First-principles data

[PBEsol + non-self-consistent spin-orbit coupling on rescaled r2SCAN geometries] HfN [Fm-3m], free-standing 2.99 nm thick (111) film, 23 atomic layers, both faces Hf-terminated, 300 K, current along [10-1] (remark: not checked against measurements; a slightly lower magnetic state may exist): ballistic conductance divided by width (Gb/W) = 26.3 G₀/nm, conductance per unit cross-section in the ballistic limit = 0.685 ×10¹⁵ S/m², ballistic conductance per unit area normalised by its bulk value = 0.598, conductivity ratio σ/σ_bulk assuming equal, constant relaxation times = 0.323
[r2SCAN meta-GGA] TaC (tantalum(IV) carbide) [Fm-3m, cubic], unsupported (111) film with a thickness of 2.97 nm, made, thickness 23 atomic layers, two Ta-terminated surfaces, T = 300 K, I ∥ [10-1] (remark: not checked against measurements): ballistic conductance divided by width (Gb/W) = 20.2 G₀/nm, conductance per unit cross-section in the ballistic limit = 0.528 ×10¹⁵ S/m², ballistic conductance per unit area normalised by its bulk value = 0.492, conductivity ratio σ/σ_bulk assuming equal, constant relaxation times = 0.298